Calculated properties

HISS + one-dimensional multiphonon theory with HSE06 coupling predicts that the Nb–vacancy complex (NbHf–VO) in monoclinic hafnium oxide (4-fold Hf-coordinated O site, mean distance 2.20 Å, total magnetic moment 1 μB for q = -2 and 2 μB for q = -3, metastable configuration for q = -3) (remark: such values missed their lab check badly, and real capture can be far faster) has a direct multiphonon-emission cross section for conduction-band electron capture at 300 K, q = -2 of 7.3e-21 cm².